DFT results

We ran r²SCAN+rVV10 on Sr5SnS6 (C2/m) and found that its mean atoms-in-molecules (AIM) basin volume for Sr is 18.8 Å³, its mean atoms-in-molecules (AIM) basin volume for Sn is 23.8 Å³ and its mean atoms-in-molecules (AIM) basin volume for S is 34.1 Å³.
We ran r2SCAN meta-GGA on SrPdF₆ (No. 148) and found that its mean atoms-in-molecules (AIM) basin volume for Sr is 16.4 Å³, its mean atoms-in-molecules (AIM) basin volume for Pd is 10.2 Å³ and its mean atoms-in-molecules (AIM) basin volume for F is 12.4 Å³.
We ran r2SCAN meta-GGA on Ag₁₅Al₄Sn (No. 123) and found that its mean atoms-in-molecules (AIM) basin volume for Ag is 18.2 Å³, its mean atoms-in-molecules (AIM) basin volume for Al is 12.1 Å³ and its mean atoms-in-molecules (AIM) basin volume for Sn is 20.5 Å³.
We ran r2SCAN meta-GGA on GeSe (No. 59) and found that its mean atoms-in-molecules (AIM) basin volume for Ge is 19.4 Å³ and its mean atoms-in-molecules (AIM) basin volume for Se is 28.1 Å³.